Simulation summary

Q: What does r2SCAN give for AgCuCdGeSe4 in I-4?
A: The r2SCAN electronic dielectric constant is 11.52.

Q: What does r2SCAN give for Ag$_{2}$HgGeTeSe$_{3}$ in No. 1?
A: The r2SCAN electronic dielectric constant is 10.09.

Task: estimate the r2SCAN result for NaAlTe$_{2}$ in No. 140.
Answer: r2SCAN electronic dielectric constant 6.62

Task: estimate the r2SCAN result for S2O5F2 in P-421c.
Answer: r2SCAN electronic dielectric constant 2.11

Task: estimate the r2SCAN result for Cu$_{3}$Ga$_{3}$Te$_{4}$Se$_{2}$ in No. 5.
Answer: r2SCAN electronic dielectric constant 11.19

Q: What does r2SCAN give for K$_{8}$Pb$_{3}$HgCl$_{16}$ in No. 12?
A: The r2SCAN electronic dielectric constant is 2.90.

Task: estimate the r2SCAN result for HgBeTe2 in I-42d.
Answer: r2SCAN electronic dielectric constant 9.47

Q: What does r2SCAN give for Mg3MoN4 in Pmn21?
A: The r2SCAN electronic dielectric constant is 4.88.